compound & case & functional & remark & result \\
\hline
stepped Si(001)-(2×1) with rebonded SB steps, H-terminated except at the reaction site & reaction H2O(g) → OH* + H* (dissociative adsorption) at the two atoms of the upper terrace's last dimer (bare Si and bare Si), 4.73 nm² surface cell & HSE06-D3(BJ)//r2SCAN+rVV10 & r2SCAN+rVV10 missed its lab check on barriers & activation barrier (from the adsorbed state) 0.22 eV; transition-state energy (relative to the separated reactants) -0.40 eV; reverse barrier 2.16 eV \\
α-cristobalite SiO$_{2}$(101) with 4.9 single Si-OH groups per nm² & reaction O-HfBr3* + H2O → O-HfBr2(OH)* + HBr (co-reactant's ligand exchange; following O-H* + HfBr4 → O-HfBr3* + HBr; the grafted Hf is bonded to one O and one OH of the surface), 1.63 nm² surface cell & RPBE//r2SCAN+rVV10 & r2SCAN+rVV10 missed its lab check on barriers & activation barrier (from the adsorbed state) 0.84 eV; transition-state energy (relative to the separated reactants) 0.32 eV; reverse barrier (from the adsorbed products) -0.03 eV; overall barrier (largest rise from any state to a later one, desorption included) 0.87 eV \\
F-terminated Si$_{0.5}$Ge$_{0.5}$(100)-(2×1) with one F per dimer atom & etch step (*GeF)(*Si)2SiF + HF(g) → (*Si)2SiF2 + *GeHF (HF breaking the Si-Ge dimer bond), reactant geometry at Si: r(Si–F) = 1.60, r(Si–Si) = 2.35 and 2.36, r(Si–Ge) = 2.47 Å, scissile bond 2.47 Å, A$_{cell}$ = 1.22 nm² & r2SCAN+rVV10 & this method missed its lab check on barriers; one random arrangement of the alloy & activation barrier (from the adsorbed state) 1.32 eV; transition-state energy (relative to the separated reactants) 0.81 eV; reverse barrier 2.58 eV \\
amorphous Si$_{3}$N$_{4}$ with surface densities of 4.3 NH$_{2}$ and 4.3 NH per nm² & reaction N-H* + HfCp2Cl2 → N-Hf(C5H5)2Cl* + HCl (HfCp2Cl2 = dichlorobis(cyclopentadienyl)hafnium), 1.16 nm² supercell & rev-vdW-DF2//r2SCAN+rVV10 & r2SCAN+rVV10 missed its lab check on barriers; its edge-sharing tetrahedra may be unusually reactive; one patch of a glass that a learned potential made; the adsorbed and transition states count from slightly different forms of the surface; the slab has a lower form & activation barrier (from the adsorbed state) 0.91 eV \\